## Cu, +0.5% biaxial strain parallel to (110)
HSE06 hybrid DFT results
calculated bandgap energy: 0.00 eV
experimental value: unstrained Cu (Fm-3m): band gap = 0 eV (a metal, no gap)

## BaMg2P2O8 (R-3)
GW (G0W0@HSE06) results
calculated bandgap energy: 8.82 eV

## Ge6SiC (P3m1), -0.75% biaxial strain in the (0001) plane
HSE06 hybrid DFT results
calculated bandgap energy: 0.00 eV

## SrLaPSe (R3m), +1.6% biaxial (0001) strain at constant perpendicular cell length
revM06 results
calculated bandgap energy: 3.02 eV

## PbCdSn2Te4 (P2/m)
HSE06 hybrid DFT results
calculated bandgap energy: 0.00 eV

## Al2BiAsTe4 (P2/m)
GGA-PBEsol results
calculated bandgap energy: 0.00 eV

## Y3Sc2GaN6 (Cmmm)
r2SCAN meta-GGA results
calculated bandgap energy: 0.76 eV

## Nb4VC2N3 (P-6m2)
HSEsol results
calculated bandgap energy: 0.00 eV

## LiCuAl2SeTe3 (P1)
CAM-B3LYP results
calculated bandgap energy: 5.25 eV

## CaSnSe2 (R-3m), fixed SrSnSe2 cell
HSE06 hybrid DFT results
calculated bandgap energy: 1.56 eV

## AuC2N3 (Cmcm), +1.2% biaxial strain parallel to (001)
HSE06+D3 results
calculated bandgap energy: 3.73 eV

## Mg3Hg3Se5Te (P3m1)
r2SCAN meta-GGA results
calculated bandgap energy: 0.00 eV

## CdZnS2 (R3m), +4.5% shear strain between [0001] and [11-20]
HISS results
calculated bandgap energy: 2.89 eV

## SnHgS2 (P3m1), +1.5% uniaxial strain along [11-20], other dimensions held
B3LYP results
calculated bandgap energy: 1.14 eV

## ordered W0.75Mo0.25 (P4/nmm)
HSE06 hybrid DFT results
calculated bandgap energy: 0.00 eV

## Ga4Te5Se (P1)
HSE06 hybrid DFT results
calculated bandgap energy: 1.56 eV